Simulation summary

Sr4Al6O12Se [I-43m], (321) surface / r2SCAN (remark: may be polar) / surface energy per unit area 1.3 J/m²
zinc-blende AlP [F4̄3m, No. 216] / r2SCAN / atomic volume 21 Å³/atom
AgBS2 [I-42d], Mg on B's site / the study of a defect (r²SCAN, against HSE06's band edges) / defect formation enthalpy at mid-gap E_F under the growth conditions most favourable to the defect 0.22 eV
ordered CdTe₀.₅S₀.₅ [Pna2₁, No. 33] / r²SCAN+rVV10 / atomic volume 29 Å³/atom
Ta3SiTe6 [Pnma] / r²SCAN+rVV10 / E_form -0.4 eV/atom
Ta1 W1 [Cmmm, No. 65], helium interstitial defect (Heᵢ) / r2SCAN / binding energy of an extra helium atom to the host lattice -4.49 eV / lattice volume expansion due to a single helium interstitial 5.3 Å3 / M_tot(host cell + one He atom) − M_tot(host cell) 0.00 Bohr magnetons
O32 Pt1 Sn7 W8 [C2, No. 5], (001)-oriented surface / r2SCAN / surface energy per unit area 0.3 J/m²
Ba2 O24 Ti11 [P1, No. 1], (11̄0)-oriented surface / r2SCAN / surface energy per unit area 0.7 J/m²
Lu3 Th1 [P6₃/mmc, No. 194] / r2SCAN (remark: the magnetic order is undecided) / largest atom-resolved magnetic moment 0.21 Bohr magnetons / magnetization 0.09 T / absolute DOS spin polarization at E_F 8 %
Sr4Ta2O9 [P-3c1] / r2SCAN / equilibrium crystal shape (ECS) elongation 1 / equilibrium crystal shape (ECS) flatness 1.39 / fractional area of the dominant set of symmetry-equivalent faces on the Wulff polyhedron 44 % / weighted surface energy of the Wulff shape 0.82 J/m² / ΔE_f (5 nm particle) -3.135 eV/atom / contribution of {0001} to the surface area of the equilibrium crystal shape (ECS) 33.8 %
B3 Mo5 [I4/mcm, No. 140], (112)-oriented surface / r2SCAN / surface energy per unit area 3.0 J/m²
HgMoO4 [C2/c] / r2SCAN / ion-clamped dielectric constant (r²SCAN) 4.95
Zr2CH [P3m1], (0001) surface / r2SCAN / CO adsorption energy (r2SCAN) -2.97 eV
Cs24Pr7CrO24 [Cm] / r²SCAN0 / E_form -1.9 eV/atom
Ba1 Pt1 [P6₃/mmc, No. 194] / r²SCAN+rVV10 / mass density 9.22 g/cm3 / energy relative to competing phases -32 meV per atom / crystal binding energy relative to isolated atoms 5.00 eV/atom / density of states at the Fermi level 0.24 per eV per atom
Pt3 Si1 [Pnma, No. 62], (011)-oriented surface / r2SCAN / r2SCAN energy change on adsorption of H₂O without dissociation -0.48 eV